First-principles data

* monoclinic GaZnCuSe₃ (space group Cm, monoclinic): PBEsol formation energy per atom -0.51 eV per atom
* hexagonal ZnIrNb (space group P6̄2m, hexagonal): r2SCAN formation energy per atom -0.47 eV per atom
* monoclinic PbCaTeBr₂ (space group P2/m, monoclinic): rVV10 formation energy per atom -1.46 eV per atom
* cubic RhTa₃ (space group Fm3̄m, cubic): vdW-DF-cx formation energy per atom -0.22 eV per atom
* triclinic GaHg₂CuTeSe₂S (space group P1, triclinic): PET-OMat-S (machine-learned potential) formation energy per atom -0.28 eV per atom
* triclinic Zr₄AsP₃Te₂Se₂ (space group P1, triclinic): HSE06 formation energy per atom -1.14 eV per atom
* L10 IrNb: RPA@r2SCAN formation energy per atom -0.58 eV per atom
* CaMgZn2Ga (space group I-4m2): SG4 formation energy per atom -0.24 eV per atom
* triclinic TlHgF₆ (space group P1̄, triclinic): rVV10 formation energy per atom -1.47 eV per atom
* rhombohedral Sn₃Tl₃Sr₂BaH₃ (space group R3, rhombohedral): rSCAN (remark: doubtful: it includes the strain energy of another functional's geometry) formation energy per atom -0.36 eV per atom
* rhombohedral Be₄GeSn (space group R3̄m, rhombohedral): HSE06 (remark: doubtful: it includes the strain energy of another functional's geometry) formation energy per atom 0.42 eV per atom
* monoclinic NbLaS₄ (space group C2/c, monoclinic): MS1 formation energy per atom -1.44 eV per atom
* CaZn3Ga (space group I4mm): LDA (remark: doubtful: it includes the strain energy of another functional's geometry) formation energy per atom -0.31 eV per atom
* tetragonal Al₃Ga₂Sb₅ (space group I4̄m2, tetragonal): LDA formation energy per atom -0.13 eV per atom
* triclinic Sn₂SiGeSe₈ (space group P1̄, triclinic): BEEF-vdW formation energy per atom -0.23 eV per atom
* ScTaP2 (space group P4/mmm): PBEsol formation energy per atom -1.06 eV per atom
* CGe4Si (space group P3m1): PBEsol formation energy per atom 0.41 eV per atom
* tetragonal OsLaGe₃ (space group I4mm, tetragonal): PBEsol formation energy per atom -0.56 eV per atom
* tetragonal AgSrF₄ (space group I4/mcm, tetragonal): SCAN+rVV10 (remark: doubtful: it includes the strain energy of another functional's geometry) formation energy per atom -2.79 eV per atom
* monoclinic In₂AlGaAs₄ (space group P2/m, monoclinic): HSE06 formation energy per atom -0.07 eV per atom
* monoclinic In₃AlAg₄Mg₂Sr₂ (space group Cm, monoclinic): HSE06 formation energy per atom -0.28 eV per atom
* CsNaPH (space group P3m1): RPA@r2SCAN formation energy per atom -0.44 eV per atom
* tetragonal PtCaCN (space group P4/nmm, tetragonal): r2SCAN formation energy per atom -0.48 eV per atom
* trigonal CdGeTeO₆ (space group P312, trigonal): LDA formation energy per atom -1.64 eV per atom